Calculated properties

formula, theory, result
cubic HfO2(110)/SiO2(100) (P41212), r²SCAN+rVV10, minimum atom–atom distance between film and substrate 1.62 Å
"cubic MgO(100)/SiC(100) (F-43m), lattice match 2", r²SCAN+rVV10, minimum atom–atom distance between film and substrate 1.75 Å; interfacial dipole -3.52 eV
Fm-3m Au(100) on Pnma SrSnO3(010), r²SCAN+rVV10, minimum atom–atom distance between film and substrate 2.33 Å; interfacial dipole 0.307 eV
hexagonal Co(10-10)/tetragonal MoO2(100), r²SCAN+rVV10, minimum atom–atom distance between film and substrate 1.92 Å; contact potential difference -1.45 eV
hexagonal YbSi2(10-11)/trigonal La2O3(0001), r²SCAN+rVV10, minimum atom–atom distance between film and substrate 1.73 Å; interfacial dipole 1.47 eV
cubic NiSi2(110)/cubic ZnS(110), r²SCAN+rVV10, minimum atom–atom distance between film and substrate 2.27 Å; interfacial dipole 0.108 eV
Fm-3m InTe(111) on F-43m GaP(110), r²SCAN+rVV10, minimum atom–atom distance between film and substrate 2.57 Å; interfacial dipole -0.522 eV
hexagonal Co(0001)/orthorhombic PbCl2(001), r²SCAN+rVV10, minimum atom–atom distance between film and substrate 2.35 Å; interfacial dipole 1.13 eV
"cubic TiN(100)/cubic BaF2(111), lattice match 3", r²SCAN+rVV10, minimum atom–atom distance between film and substrate 2.04 Å; interfacial dipole 1.30 eV
"cubic AcH2(111)/cubic LiCl(100), lattice match 2", r²SCAN+rVV10, minimum atom–atom distance between film and substrate 2.00 Å; interfacial dipole 0.0692 eV
P63/mmc Zr(0001) on Fm-3m Li3Sb(111), r²SCAN+rVV10, minimum atom–atom distance between film and substrate 2.88 Å; interfacial dipole 1.82 eV
cubic Ir(111)/trigonal SiO2(10-10), r²SCAN+rVV10, minimum atom–atom distance between film and substrate 1.98 Å
"cubic Co2FeAl(110)/cubic BAs(110), lattice match 2", r²SCAN+rVV10, minimum atom–atom distance between film and substrate 2.05 Å; interfacial dipole -0.315 eV
TiSi2(021) (Cmcm)/cubic MgO(100), r²SCAN+rVV10, minimum atom–atom distance between film and substrate 1.82 Å; interfacial dipole 2.07 eV
hexagonal WC(10-10)/cubic MgO(100), r²SCAN+rVV10, minimum atom–atom distance between film and substrate 2.27 Å; interfacial dipole 1.49 eV
trigonal TiTe2(0001)/hexagonal MoTe2(0001), r²SCAN+rVV10, minimum atom–atom distance between film and substrate 3.75 Å; interfacial dipole 0.166 eV
hexagonal Ru(10-10)/cubic ZnGa2O4(100), r²SCAN+rVV10, minimum atom–atom distance between film and substrate 2.04 Å
"I4/mmm MoSi2(001) on P42/mnm GeO2(100), fit 2", r²SCAN+rVV10, minimum atom–atom distance between film and substrate 1.69 Å; interfacial dipole -0.923 eV
cubic YMg(100)/cubic SrS(100), r²SCAN+rVV10, minimum atom–atom distance between film and substrate 2.81 Å; interfacial dipole 1.12 eV
"hexagonal TaSi2(0001)/cubic ScF3(100), lattice match 2", r²SCAN+rVV10, minimum atom–atom distance between film and substrate 2.06 Å; interfacial dipole -0.298 eV
P6/mmm LaCu2(10-11) on Fm-3m NaCl(100), r²SCAN+rVV10, minimum atom–atom distance between film and substrate 2.94 Å; interfacial dipole 0.754 eV
"hexagonal Ti2AlC(0001)/hexagonal AlN(11-20), lattice match 3", r²SCAN+rVV10, minimum atom–atom distance between film and substrate 2.16 Å; interfacial dipole 1.40 eV
cubic NdMg2(110)/cubic BeS(110), r²SCAN+rVV10, minimum atom–atom distance between film and substrate 2.63 Å; interfacial dipole -0.973 eV
Fm-3m Ag(100) on P4/nmm LaOBr(001), r²SCAN+rVV10, minimum atom–atom distance between film and substrate 3.17 Å; interfacial dipole 0.662 eV
cubic Ti3AlN(110)/rhombohedral BaTiF6(01-12), r²SCAN+rVV10, minimum atom–atom distance between film and substrate 2.04 Å; interfacial dipole -0.673 eV
P63/mmc C(0001) on P-3m1 MgI2(0001), r²SCAN+rVV10, minimum atom–atom distance between film and substrate 3.83 Å; interfacial dipole -0.146 eV
cubic MgCu2(111)/cubic NaBr(100), r²SCAN+rVV10, minimum atom–atom distance between film and substrate 2.67 Å; interfacial dipole 1.32 eV
tetragonal Ta2Si(101)/cubic Mg2Ge(111), r²SCAN+rVV10, minimum atom–atom distance between film and substrate 2.61 Å; interfacial dipole 1.04 eV
"cubic TiRu(100)/hexagonal AlN(10-10), lattice match 2", r²SCAN+rVV10, minimum atom–atom distance between film and substrate 2.12 Å; interfacial dipole -0.389 eV
Pm-3m TiIr3(110) on F-43m GaP(110), r²SCAN+rVV10, minimum atom–atom distance between film and substrate 2.19 Å; interfacial dipole -0.0178 eV
hexagonal Tm(10-10)/cubic KF(100), r²SCAN+rVV10, minimum atom–atom distance between film and substrate 2.21 Å; interfacial dipole 3.99 eV
hexagonal Zr(10-11)/cubic MgO(100), r²SCAN+rVV10, minimum atom–atom distance between film and substrate 2.29 Å; interfacial dipole 2.20 eV